Computed values

| Formula | Symmetry | Case | Functional | Hole mass (harmonic mean over directions) [m_e] | Energy relative to the unstrained cell [meV/atom] | Uniaxial stress, positive in tension [GPa] |
|---|---|---|---|---|---|---|
| Cd3Zn3S5Se | P3m1 | +3% uniaxial strain along [11-20], other dimensions held | DFT (LDA) | 0.295 | 6.008 | 2.870 |